First-principles data

Task: estimate the HSE06-D3(BJ)//r2SCAN+rVV10 result for the reaction Ga* + 3 F* + 2 CF3COOH(g) → Ga vacancy + GaF(CF3COO)2(g) + 2 HF(g) at a top Ga atom (originally bonded to 3 F and 2 O) on fluorinated β-Ga2O3 (010) surface with an F coverage of 11.6 nm⁻² (1.37 nm² surface cell) (remark: r2SCAN+rVV10 missed its lab check on which materials etch; the surface is metastable, as it has a lower form).
Answer: overall reaction energy per atom removed 3.98 eV

Task: estimate the HISS result for O vacancy in the vicinity of the a-SiO2/a-La2O3 interface (in a-La2O3 6.1 Å from interface 1, at a site bound to 4 La, Fermi energy at the a-La2O3 valence-band edge, against the isolated O2 molecule) (remark: one site in one model; includes a wider rearrangement of the stack; not checked against measurements).
Answer: formation energy for a defect charge of 0 6.27 eV and formation energy for a defect charge of -1 10.73 eV

Q: What does PBEsol ΔSCF on r2SCAN+rVV10 geometries give for an O atom (bonded to C and Si) of intact adsorbed Si(OEt)4 on clean (-111)-oriented monoclinic ZrO2 surface (adsorbate coverage of 0.75 per nm²) (remark: not checked against measurements)?
A: The O 1s binding energy shift vs. O bound to C and Si in gaseous Si(OEt)4 is -0.40 eV.

Task: estimate the r²SCAN result for chlorine incorporated in place of oxygen in an amorphous In-Ga-O network (In-to-Ga ratio of 2 to 1) (O site originally coordinated by two Ga (1.87, 1.89 Å) and two In (2.41, 2.47 Å), Fermi level at the CBM, relative to ½Cl2 and ½O2) (remark: a learned potential made the glass; not checked against measurements; one site in one model; includes a lasting rearrangement of the glass).
Answer: energy of formation for charge state +1 1.79 eV

Q: What does r2SCAN+rVV10 give for the band of the umbrella of CH3 bonded to Si (2 modes per cell) at the reacting site after the step O-H* + SiMe3(NC4H8) → O-SiMe2(NC4H8)* + CH4 on OH-terminated α-cristobalite SiO2(101) with 4.9 single Si-OH groups per nm² (cell area 1.6 nm²) (remark: such values missed their lab check in r2SCAN+rVV10; the product may have lower forms)?
A: The minimum harmonic wavenumber among the band's modes is 1270 1/cm and the harmonic wave number of the uppermost mode in the band is 1280 1/cm.

Q: What does r²SCAN give for an added Cd atom in Ti3SiC2 (P63/mmc) (having taken the site of one Si, which it pushed off)?
A: The QTAIM atomic charge q(Cd) is -0.69 e, the local magnetic moment on Cd is 0 μ_B, the relaxation volume is 17.1 Å3, the shortest Cd-Ti interatomic distance is 2.76 angstrom and the shortest Cd-Si interatomic distance is 2.96 angstrom.

Task: estimate the HSE result for a substitutional Co atom in diamond-cubic Ge (Fd-3m) (at the measured lattice, charge 0, spin 1/2, about C3v symmetry, nucleus: Ge with 1 Co at 2.38 Å and 3 Ge at 2.44 to 2.47 Å, 2.38 Å from the atom with the most spin, mean of 3 alike) (remark: may be spin-contaminated; the isotropic part lacks core polarization).
Answer: ⁷³Ge Fermi contact hyperfine interaction 7.43 MHz and anisotropic ⁷³Ge hyperfine coupling constant b (A∥ = a + 2b) 8.09 MHz

Task: estimate the r²SCAN result for the complex formed by a S atom occupying an O lattice site and a Ta atom occupying a Hf lattice site in m-HfO2 (q = +1, 3-fold coordinated O site, host O–Hf bond lengths 2.04–2.14 Å) (remark: such values missed their lab check, which had only other elements; the frozen core may make Hf's shifts 10 to 20% too large).
Answer: initial-state Hf 4f core-level shift (CLS) in binding energy vs. pristine bulk, mean over 2 atoms 3.0 Å from the defect centre 0.29 eV, initial-state Hf 4f BE shift vs. pristine bulk (one atom, 3.3 Å from defect center) 0.36 eV, initial-state Hf 4f BE shift vs. pristine bulk (one atom, 3.4 Å from defect center) 0.12 eV and initial-state Hf 4f BE shift vs. pristine bulk (one atom, 4.3 Å from defect center) 0.34 eV

Task: estimate the RPBE ΔSCF on r2SCAN+rVV10 geometries result for a surface Ir atom (bonded to O and 9 Ir, and to Cr of the adsorbate; 1.2 Å below the adsorbate-free surface's top heavy atom; one of 2 alike) beside reacted Cr(CO)6 (split into C4CrO4 (on Ir), CO2 (with O from the slab, with no bond to the surface) and CO (on Ir)) on Ir(111), with a quarter layer of O in fcc hollows (2×2) (coverage 0.98 per nm²) (remark: its lab check passed, but had no case like this; other products may be lower).
Answer: Ir 4f7/2 binding energy (referenced to the Fermi level, calibrated to one measured line) 60.58 eV and ΔBE(Ir 4f7/2) vs. the substrate peak -0.23 eV

Task: estimate the binary-encounter-Bethe (BEB) theory on Hartree-Fock orbitals with an ωB97M-V threshold result for gaseous PH3 (name: phosphine) (remark: this method missed its lab check).
Answer: peak electron-impact total ionization cross section (TICS) 4.86 Å²

Task: estimate the HSE06 on r2SCAN geometries result for Sb substituting for Al at the core of the Sb-core 90° Shockley partial of AlSb (F-43m) (Burgers vector 1/6⟨112⟩, line along ⟨110⟩, glide plane (111), core structure: glide set, with the double-period reconstruction, one defect per 17.5 Å of line) (remark: the same calculation in r2SCAN missed its lab check in Si; includes the potential of a charged line, which depends on the cell).
Answer: binding energy to the dislocation (positive = attractive) at a Fermi level 0.31 eV above the VBM 0.17 eV and binding energy to the dislocation (positive = attractive) at a Fermi level 1.01 eV above the VBM 1.66 eV

Q: What does HSE06 on r2SCAN geometries give for a Zn atom (bonded to 4 O; to 5 O without the defect; 3.72 Å from the defect) at interstitial H (charge +1; as a hydroxyl; nearest metals Zn at 2.4 Å, In at 2.5 Å, Zn at 2.5 Å, In at 2.6 Å and Zn at 2.7 Å) in amorphous indium gallium zinc oxide with an atomic ratio of In:Ga:Zn = 1:1:4 (remark: such values missed their lab check; a learned potential made the glass; includes a lasting rearrangement of the glass)?
A: The ⁶⁷Zn NQCC (C_Q) is 22.8 MHz.